BaFe2H6 (10-11) in P6/mmm (12.3 Å slab) was studied in HISS (remark: doubtful: this k-mesh is coarse for a metal), where its work function equals 3.23 eV.
Within r2SCAN, CsAuTeSe2 (001) in C2/c (14.5 Å slab) is found to have a surface energy of 0.11 J/m2.
Within LDA, the (100) surface of KPdH in Cmcm (5.4 Å film) is found to have an EA of 2.21 eV.
Pt3Ni7 in Pmm2 was studied in LDA, where its magnetic moment per atom equals 0.52 μB per atom.